Calculated properties

Ag at the (21-31) twin boundary in hcp Ru, 1.07 solute atoms per nm²; RPBE (remark: the same calculation in r2SCAN missed its lab check); min. E_seg, E(most stable segregation site) − E(most stable site in bulk Ru): -0.91 eV